Calculated properties

Q: What does r2SCAN give for a (1 1 1)-oriented NaMgBO$_{3}$ surface (C2/c, no. 15)?
A: The E$_{surf}$ is 1.01 J m-2.

Q: What does r2SCAN+rVV10 give for a (1 0 1)-oriented Zn$_{2}$SnGeAs$_{4}$ surface (I-4, no. 82)?
A: The E$_{surf}$ is 0.83 J m-2.

Task: estimate the PBEsol result for a (0 3 1)-oriented V$_{2}$IrB$_{2}$ surface (Pnnm, no. 58).
Answer: E$_{surf}$ 3.23 J m-2

Task: estimate the r2SCAN result for a (1 1 1)-oriented Ce$_{2}$Nd$_{2}$O$_{7}$ surface (Fd-3m, no. 227).
Answer: E$_{surf}$ 0.71 J m-2

Task: estimate the r2SCAN result for a (2 2 1)-oriented ScB$_{4}$ surface (P4/mbm, no. 127).
Answer: E$_{surf}$ 1.67 J m-2

Task: estimate the r2SCAN result for a (1 0 0)-oriented Li$_{3}$InNb$_{8}$O$_{22}$ surface (P1, no. 1).
Answer: E$_{surf}$ 0.84 J m-2

Task: estimate the r2SCAN result for the (100) surface of raspite (PbWO4) (P21/c).
Answer: E$_{surf}$ 0.29 J m-2

Q: What does r2SCAN give for a (0 1 0)-oriented Ti$_{3}$Mo$_{3}$B$_{4}$ surface (Amm2, no. 38)?
A: The E$_{surf}$ is 3.35 J m-2.

Q: What does r2SCAN give for the (001) surface of Gd4C2I5 (Immm)?
A: The E$_{surf}$ is 0.05 J m-2.

Q: What does r2SCAN+rVV10 give for a (0001)-oriented Pb$_{3}$Bi$_{2}$Te$_{2}$S$_{4}$ surface (R-3m, no. 166)?
A: The E$_{surf}$ is 0.15 J m-2.

Q: What does r2SCAN give for a (1 0 1)-oriented TiPtSi surface (Pnma, no. 62)?
A: The E$_{surf}$ is 2.29 J m-2.

Q: What does r2SCAN give for a (11-20)-oriented B8 AlP surface?
A: The E$_{surf}$ is 0.78 J m-2.